At the HSE06 on r²SCAN geometries level, a metal with a share of the trapped electrons at an O vacancy holding one H (charge -1; with two electrons trapped on metals) in amorphous In-Ga-Zn oxide (In:Ga:Zn = 1:3:6) (remark: such values missed their lab check, which had only other elements; a learned potential made the glass; most sites may ionize in a larger cell; some sites aren't minima in HSE06; some sites include a lasting rearrangement of the glass; most sites are probably less stable than at charge +1) shows an average magnitude of C_Q = e²qQ/h for ¹¹⁵In over 8 sites where the species is In of 292 MHz, a lowest absolute value of C_Q(¹¹⁵In) across 8 sites occupied by indium of 166 MHz, a ¹¹⁵In nuclear quadrupole coupling constant C_Q (absolute value, maximum over 8 indium sites) of 389 MHz and a spread (1 s.d.) in the absolute value of the nuclear quadrupole coupling constant C_Q of ¹¹⁵In among 8 sites where the atom is indium of 81 MHz. According to LAK on r²SCAN geometries, a metal with a share of the trapped electrons at an O vacancy holding one H (charge -1; with two electrons trapped on metals) in amorphous In-Ga-Zn oxide (In:Ga:Zn = 2:1:1) (remark: such values missed their lab check, which had only other elements; a learned potential made the glass; most sites may ionize in a larger cell; some sites aren't minima in HSE06; some sites include a lasting rearrangement of the glass; most sites are probably less stable than at charge +1) has a size of the quadrupole coupling C_Q of ¹¹⁵In, mean over the 3 sites where it's bonded to 4 O and 1 H of 239 MHz and a mean magnitude of the ¹¹⁵In quadrupolar coupling constant C_Q over the 5 sites coordinated by 5 O of 242 MHz. At the LAK on r²SCAN geometries level, the nearest metal to an H on metal at an O vacancy holding two H (charge 0) in a-InGaZnO (In:Ga:Zn = 4:1:1) (remark: such values missed their lab check, which had only other elements; a learned potential made the glass; some sites include a lasting rearrangement of the glass) shows an average magnitude of C_Q = e²qQ/h for ¹¹⁵In over 10 sites where the species is In of 223 MHz, a lowest absolute value of C_Q(¹¹⁵In) across 10 sites occupied by indium of 75 MHz, a ¹¹⁵In nuclear quadrupole coupling constant C_Q (absolute value, maximum over 10 indium sites) of 304 MHz, a spread (1 s.d.) in the absolute value of the nuclear quadrupole coupling constant C_Q of ¹¹⁵In among 10 sites where the atom is indium of 65 MHz, a size of the quadrupole coupling C_Q of ¹¹⁵In, mean over the 4 sites where it's bonded to 4 O and 1 H of 259 MHz and a size of the quadrupole coupling C_Q of ¹¹⁵In, mean over the 5 sites where it's bonded to 5 O and 1 H of 193 MHz.